First-principles data

Calculations on the etch step (*N)2(*NH)SiF + HCl(g) → (*N)(*NH)SiClF + *NH (HCl breaking the Si-N back bond (to *N)) on a-Si₃N₄ surface at coverages of 4.3 nm⁻² for NH₂ and 4.3 nm⁻² for NH (1.16 nm² slab cell, reaction at the Si with starting bonds of 1.61 Å to F and 1.70, 1.78 and 1.82 Å to N, of which the 1.78 Å one is cleaved) with rev-vdW-DF2//r²SCAN+rVV10 (remark: not checked against measurements; one patch of a glass that a learned potential made; one site of one small amorphous model; the surface is metastable, as it has a lower form) yield a net energy change from non-interacting reactants to product at the preferred site among those tested of -1.30 eV.

With DD-RSH-CAM, we obtain for Re_Cd in greenockite (CdS) (remark: spin-orbit coupling matters here, and is left out; less sure for a partly filled d or f shell) a (+2/+3) thermodynamic transition level above the valence band edge of 0.71 eV, a (+2/+3) thermodynamic transition level below the conduction band edge of 2.10 eV, a (+1/+2) thermodynamic transition level above the valence band edge of 1.25 eV, a (+1/+2) thermodynamic transition level below the conduction band edge of 1.56 eV, a (0/+1) thermodynamic transition level above the valence band edge of 1.91 eV and a (0/+1) thermodynamic transition level below the conduction band edge of 0.90 eV.

With r²SCAN+rVV10, we obtain for the reaction Sn(acnac)* + 3 F* → Sn vacancy + SnF3(acnac)(g) (acnac = 4-iminopent-2-en-2-olate) at a top Sn atom (originally bonded to 6 F) on SnF4(001) (1.65 nm² cell) (remark: not checked against measurements) an etch product desorption energy of 4.65 eV.

With RPBE on rescaled r²SCAN geometries, we obtain for one P atom captured by the N monovacancy in MoN [Pnma, No. 62] (P adjacent to 6 Mo and 6 N, including the cost of creating the N vacancy, relative to gas-phase P2 and pure nitrogen) (remark: not checked against measurements; the defect's cell may have distorted, which slightly raises its energy) an E_sol (no ZPE) of 1.10 eV and a heat of solution with the ZPE correction calculated in r2SCAN of 1.16 eV.

With DFT (r2SCAN), we obtain for vacancy-assisted Cd migration in Ni₃Si [Pm3̄m, No. 221] (occupying the Ni lattice site, associated with a missing Ni atom) (remark: this method missed its lab check; an upper bound) a Q at fixed vacancy concentration of 0.84 eV.

Calculations on an ordered monolayer of the carboxylic acid C9H18O2 (R-COOH → RCOO* + ½ H2, R = octyl) on bare Ir(111) (4.49 molecules per nm², 2 per cell) with BEEF-vdW on rev-vdW-DF2 geometries (remark: not checked against measurements; a thicker slab probably binds a little more strongly) yield a reaction energy per molecule relative to the uncoated surface and gas-phase molecules (negative = favorable) of -0.98 eV.

With LAK on r²SCAN geometries, we obtain for a Ga atom (bonded to 4 O; 3.54 Å from the defect) at interstitial H (charge -1; as H on metal; nearest metals In at 1.8 Å, Zn at 2.1 Å, Ga at 2.7 Å, Zn at 3.1 Å and Ga at 3.5 Å) in amorphous In-Ga-Zn-O (In:Ga:Zn = 3:2:1) (remark: such values missed their lab check; a learned potential made the glass; usually not the lowest form at this charge) a quadrupole interaction constant C_Q of the ⁷¹Ga nucleus of 20.0 MHz.

With DD-PBE0, we obtain for one H trapped in an O vacancy in amorphous SnO₂ (remark: a learned potential made the glass; not checked against measurements; some of its traps are shallow in r2SCAN, and may ionise in a larger cell; at some sites another trap is over 1 eV lower) a site-to-site standard deviation of the +1/-1 thermodynamic transition level of 0.45 eV and a standard deviation over sites of the transition level ε(+1/-1), including any exothermic hop at each charge of 0.50 eV.

With hybrid DFT (HSE06), we obtain for N_O near the a-Al₂O₃/a-InGa₃Zn₂O₈ interface (site in the amorphous Al₂O₃ film, 1.2 Å off interface 1, bonds to 2 aluminum and 1 gallium) (remark: one site in one model) a net spin moment, q = 0 of 1 μB, a distance from the N atom to its nearest bonded neighbor, Al, in the 0 charge state of 1.891 Å, a Q(N) from IAO analysis, charge state 0 of -0.70 e and a largest atomic Hirshfeld spin population, on N, charge state 0 of 0.78 μB.

With r²SCAN on r²SCAN+rVV10 geometries, we obtain for a surface Ti atom (bonded to 5 O, and to Cl of the adsorbate; 0.8 Å below the adsorbate-free surface's top heavy atom; one of 3 alike) beside intact adsorbed HfCl4 on pristine anatase TiO₂(101) (areal coverage of 0.86 per square nanometer) (remark: less sure, as electrons probably drifted into a level that the hole pulls down) a Bader charge of Ti with the core hole (hole charge included) of 2.05 e.

Calculations on Tc on Al's site in alpha-Al2O3 [R-3c] (charge +2, spin 1, about C1 symmetry, nucleus: Al with 6 O at 1.79 to 2.12 Å, 2.88 Å from the atom with the most spin) with hybrid DFT (HSE06) yield an aluminum-27 nuclear quadrupole coupling eQV_zz/h of -3.86 MHz, a η of 0.46, a local spin population from Voronoi analysis of 0.003 electrons, an integrated s spin density inside the atomic PAW sphere of 0.001 electrons and a Np↑ − Np↓ in the atom's PAW sphere of 0.001 electrons.

Calculations on gaseous SnH2Cl2 (name: dichlorodihydridotin) with G0W0@ωB97X-D3(BJ)//ωB97X-D3(BJ) yield an electron binding energy of occupied level 1, numbered downward from the highest with degenerate levels taken together of 11.6 eV.

Calculations on the band of the torsion of OH bonded to Si (one mode per cell) at the reacting site before the step O-H* + Si(nPr)(OMe)3 → O-Si(OMe)3* + C3H8 on amorphous SiO₂ surface model (OH coverage = 4.1 nm⁻²) (A_cell = 1.5 nm²) with r²SCAN+rVV10 (remark: not checked against measurements; one small patch, and a learned potential made the glass; less sure, as it couples to atoms that were held) yield an absolute IR intensity A per cell (E-field perpendicular to the surface) of 22 km/mol.

With HSE06 on r²SCAN geometries, we obtain for an O atom (bonded to 2 In and 2 Zn; 2.79 Å from the defect) at an O vacancy (charge 0; the missing O was bonded to 3 In; nearest metals In at 1.6 Å, In at 2.0 Å, In at 2.1 Å, Zn at 3.6 Å and Zn at 3.6 Å) in amorphous In-Zn oxide (In:Zn = 2:1) (remark: such values missed their lab check; a learned potential made the glass; the sign means little, as η is near 1) an oxygen-17 quadrupolar coupling C_Q of 1.91 MHz.

Calculations on one Cl atom captured by the Mo monovacancy in MoP [P6̄m2, No. 187] (chlorine with 2 Mo and 6 P in its coordination shell) with DFT (r2SCAN) yield a net Bader charge of chlorine of -0.55 e and a V_Bader(Cl) of 14.6 Å³.

With DFT (r2SCAN), we obtain for GeTe [R3m] (polar rhombohedral structure, in biaxial tension in (0001), equal strains in the plane, free along its normal) (remark: past the first instability in r2SCAN) an εzz at εxx = εyy = 15% of -19.4 % and an εzz at εxx = εyy = 16% of -20.5 %.